Computed values

Task: estimate the PBEsol result for tetragonal YHf₄Mn₅ (#123).
Answer: density of states within about 0.2 eV of the Fermi energy 1.180 states/eV per atom, spin polarisation near the Fermi level -69.20 % and maximum spin magnetic moment on a single atom 1.556 μB

Task: estimate the rVV10 result for 6R-tantalum diselenide (#160) (uniaxially strained by +1% along [11-20], zero transverse strain).
Answer: density of states within about 0.2 eV of the Fermi energy 0.673 states/eV per atom, E_strained − E_unstrained 0.948 meV atom⁻¹ and σ (uniaxial, tension positive) 1.348 GPa

Task: estimate the PBEsol result for Au5Bi (P2/m).
Answer: density of states within about 0.2 eV of the Fermi energy 0.311 states/eV per atom

Q: What does LDA give for cubic TaMoNiAl (#216) (uniaxially strained by +1.5% along [001], zero transverse strain)?
A: The density of states within about 0.2 eV of the Fermi energy is 0.538 states/eV per atom and the average electron speed at the Fermi level is 2.271 10⁵ m/s.

Task: estimate the r2SCAN result for NbRhCoCu (F-43m).
Answer: density of states within about 0.2 eV of the Fermi energy 0.305 states/eV per atom, average electron speed at the Fermi level 3.916 10⁵ m/s, G_Hill 48.92 GPa, Hill Young's modulus E_H 137.1 GPa, single-crystal elastic constant C11 245.3 GPa and single-crystal elastic constant C12 222.4 GPa

Task: estimate the WC result for hexagonal SrLa₂Ni₃Ag₃ (#189).
Answer: density of states within about 0.2 eV of the Fermi energy 0.533 states/eV per atom

Task: estimate the HISS result for tetragonal Pt₅GeP (#123) (at the lattice parameters of Pt₅SnP).
Answer: density of states within about 0.2 eV of the Fermi energy 0.302 states/eV per atom

Task: estimate the EV93 result for tetragonal Co₅AlCu (#107) (+1.6% biaxial strain parallel to (001)).
Answer: density of states within about 0.2 eV of the Fermi energy 1.006 states/eV per atom, spin polarisation near the Fermi level -67.46 % and maximum spin magnetic moment on a single atom 1.783 μB

Task: estimate the LDA result for YTiGe (P4/nmm).
Answer: density of states within about 0.2 eV of the Fermi energy 1.080 states/eV per atom

Task: estimate the MVS result for tetragonal Ag₉Li (#83) (at the lattice parameters of Ag₉Cu).
Answer: density of states within about 0.2 eV of the Fermi energy 0.265 states/eV per atom

Q: What does HISS give for Zr2Mo2C3 (R-3m)?
A: The density of states within about 0.2 eV of the Fermi energy is 0.390 states/eV per atom.

Task: estimate the LDA result for rhombohedral ZnInF₆ (#148) (uniaxial strain ε = -1.2% along [0001]).
Answer: density of states within about 0.2 eV of the Fermi energy 1.313 states/eV per atom